Calculations on a two-dimensional structure of CaSnO2 (-0.8% biaxial strain in its plane) with PBE yield a mean distance to the nearest neighbour of 2.157 Å, a height between the outermost atoms of 2.020 Å, a shortest distance from Sn to its first shell of neighbours of 2.114 Å and a longest distance from Sn to its first shell of neighbours of 2.322 Å.
With SevenNet-0 (machine-learned potential), we obtain for CsTaTe3 in P6_3/mmc a volume of 38.8 Å³/atom.
With PBE+U, we obtain for CsK2Mn2F7 in I4/mmm a lattice constant a of 4.320 Å and a lattice constant c of 22.18 Å.
Calculations on In3GaAs3Sb in Pm with PET-OMAD-S (machine-learned potential) yield a lowest optical phonon at the zone centre (negative if imaginary) of 32.79 cm⁻¹.
With LDA, we obtain for cubic gallium antimonide a volume of 28.2 Å³/atom.
Calculations on TaMoSe4 in P-6m2 (-2.25% biaxial strain in the (0001) plane) with vdW-DF-cx yield a density of states within about 0.2 eV of the Fermi level of 0.443 states/eV per atom.
With MEAM (force field), we obtain for hcp lithium in P6_3/mmc (+3.6% shear strain between [11-20] and [1-100]) an energy relative to the unstrained cell of 0.375 meV/atom and a shear stress of 0.157 GPa.
Measurements on unstrained RbI (Fm-3m) find an electron mass of 0.72 m_e (polaron mass, low temperature, cyclotron resonance). Calculations on rubidium iodide (RbI) in Fm-3m (on the lattice of KI) with RPBE yield an electron effective mass of 0.34 m_e.
With LDA, we obtain for SiGe in R-3m (-1.5% biaxial strain in the (11-20) plane) an energy relative to the unstrained cell of 5.822 meV/atom and a mean in-plane stress, positive in tension of -3.066 GPa.
Calculations on R-phase bismuth ferrite (+2% uniaxial strain along [0001]) with r2SCAN (remark: not the ground state) yield a calculated band gap of 0.85 eV.
With PBE, we obtain for anti-Ruddlesden–Popper Ca4As2O in I4/mmm a calculated band gap of 1.17 eV.
Calculations on CdMgSSe in R3m with PW91 yield a volume of 26.4 Å³/atom.
Calculations on Ni2AlAs in Pmc21 (+3% biaxial strain in the (100) plane, other dimensions held) with PBEsol yield a density of states within about 0.2 eV of the Fermi level of 0.391 states/eV per atom, an energy relative to the unstrained cell of 20.50 meV/atom and a mean in-plane stress, positive in tension of 8.005 GPa.
Calculations on HgZnSe2 in P6_3mc with Stillinger-Weber (force field) (remark: without LO-TO splitting) yield a highest zone-center phonon of 317 cm-1.
With PBEsol, we obtain for a two-dimensional structure of In6Se5S (-1.2% biaxial strain in its plane) a calculated band gap of 1.89 eV.
With HSE06@PBE, we obtain for a two-dimensional structure of BiSbTe3 (+6% biaxial strain in its plane) (remark: doubtful) an electron affinity of 4.96 eV.
With r2SCAN, we obtain for InGaAs2 in P3m1 a formation energy of -0.38 eV/atom.
Calculations on SnSi5C2 in Cm (+3% biaxial strain in the (001) plane) with GFN1-xTB (tight binding) yield a volume of 17.7 Å³/atom.
With PBE, we obtain for In4GaAlN6 in Cm (-1% uniaxial strain along [001]) (remark: doubtful: it includes the strain energy of another functional's geometry) an energy relative to the unstrained cell of 2.247 meV/atom.
Calculations on GaBAsSb in P3m1 with LDA yield a lowest optical phonon at the zone centre (negative if imaginary) of 30.87 cm⁻¹.
With optB88-vdW, we obtain for Zn2SnGeO6 in R3 (-2.4% biaxial strain in the (0001) plane) a volume of 10.8 Å³/atom.
Calculations on BaHfAu4Al4 in P4mm with PET-OMat-S (machine-learned potential) yield a lowest optical phonon at the zone centre (negative if imaginary) of 32.19 cm⁻¹.
With r2SCAN, we obtain for Mg2HfZrO6 in P4/mmm an electron effective mass of 0.30 m_e.
With PBEsol, we obtain for Mg3CdO4 in Pm-3m (at 4.5 GPa) a lattice constant a of 4.355 Å, a density of 5.011 g/cm³, a mean distance to the nearest neighbour of 2.178 Å, a shortest distance from Mg to its first shell of neighbours of 2.178 Å, a longest distance from Mg to its first shell of neighbours of 2.178 Å and a change in volume of -2.705 %.